DFT results

| Crystal | Symmetry | Method | Average electron effective mass [m_0] | measured |
|---|---|---|---|---|
| ZrTh2Sr3P6 | C2/m | r2SCAN+rVV10 | 0.26 | - |
| VRb2F6 | Immm | r2SCAN+U | 35.00 | - |
| Hg(NO3)(OH) (mercury(II) hydroxide nitrate) | P21/c | r2SCAN+rVV10 | 0.66 | - |
| NO2BrF4 | Pnma | r2SCAN+rVV10 | 9.70 | - |
| thiospinel FeLu2S4 | - | r2SCAN | 1.30 | - |
| InSe3 | P1 | r2SCAN+rVV10 | 0.54 | - |
| LaSrO2I | Cmcm | r2SCAN+rVV10 | 1.30 | - |
| CsMgCl3·6H2O | C2/c | r2SCAN | 0.49 | - |
| AlNaAs2O7 | P21/c | r2SCAN | 0.48 | - |
| TaOI2Cl | C2/m | r2SCAN+rVV10 | 3.60 | - |
| Sr8As5I | I-4 | r2SCAN+rVV10 | 1.30 | - |
| CdSb (cadmium antimonide) | Pbca | r2SCAN+rVV10 | 0.16 | electron mass = 0.15 m_e |
| C4H10N10O8P2Zn3 | C2/c | r2SCAN+rVV10 | 0.82 | - |
| Ce2NaKSe4 | P2/m | r2SCAN+rVV10 | 25.00 | - |
| ZnCd2Te3 | Cc | r2SCAN+rVV10 | 0.11 | - |
| Cr4Na3F12 | R-3 | r2SCAN+U | 3.70 | - |
| SnSeS | C2/m | r2SCAN+rVV10 | 0.37 | - |
| TmNa2SbTe4 | P2/m | r2SCAN+rVV10 | 0.23 | - |
| PuNaF4 | P4/mmm | r2SCAN | 15.00 | - |
| FrH2Cl | Pmmn | r2SCAN+rVV10 | 0.48 | - |
| Rb2TiCl4F2 | C2/m | r2SCAN+rVV10 | 4.00 | - |
| Sr2La2MgMnO8 | P4/mmm | r2SCAN+U | 0.43 | - |
| MgRb2CsCl5 | Immm | r2SCAN+rVV10 | 0.47 | - |
| GdCeCs2S4 | P-3m1 | r2SCAN+rVV10 | 0.64 | - |